Simulation summary

Compound & Symmetry & Case & Method & Remark & E_vac − E_VBM [eV] \\
\hline
NaNO2 (sodium nitrite) & No. 44 & (110) surface plane, film thickness 15.2 Å & PBE & - & 5.73 \\
BN & P-6m2 & sheet, 1 layer & r2SCAN+rVV10 & - & 6.05 \\
alpha-GeTe & R3m & (11-20) surface, 10.4 Å film & revPBE+SOC & - & 4.51 \\
In2 S1 Se1 & No. 164 & nanosheet, number of layers: 1 & PBE+D3(BJ) & doubtful & 6.09 \\